According to r2SCAN+rVV10, MgCr2Te4 in Fd-3m, cubic has a highest magnetic moment on any atom of 3.17 Bohr magnetons, a μ0M of 0.36 T and a lowest energy among non-FM spin configurations, referenced to FM of 17 meV per magnetic atom.